Simulation summary

transition-state theory with Eckart tunneling on ωB97M-V//ωB97X-D3(BJ) run on gas-phase reaction Hf(CH3)2Cp2 + SiH(OSiH3)3 → Hf(Si(OSiH3)3)(CH3)2Cp + CpH, second reactant: a molecular model of a hydride; surface modeled: silica (remark: not checked against measurements) finished: log10 of the reaction probability per collision (100 °C, high-pressure limit) = -41.4, log10 of the reaction probability per collision (200 °C, high-pressure limit) = -34.4, log10 of the reaction probability per collision (300 °C, high-pressure limit) = -29.9, log10 of the reaction probability per collision (400 °C, high-pressure limit) = -26.6
DFT (PBEsol) run on hafnium palladium hydride Hf₂PdH₂ (I4/mmm), at the r2SCAN equilibrium geometry finished: mean Fermi velocity = 4.27 ×10⁵ m/s